Task: estimate the GGA-PBEsol result for Te substituting for Br in BaHOBr (Pnma) (1 in 8).
Answer: theoretical largest gap near E<sub>F</sub> 2.909 eV and theoretical ε(lowest unoccupied) − ε(highest occupied) 0.346 eV

Q: What does LDA give for an antimony-for-calcium substitution (SbCa) in brownmillerite Ca<sub>2</sub>Al<sub>2</sub>O<sub>5</sub> (1/8 substitution)?
A: The theoretical largest gap near E<sub>F</sub> is 2.156 eV and the theoretical ε(lowest unoccupied) − ε(highest occupied) is 0.520 eV.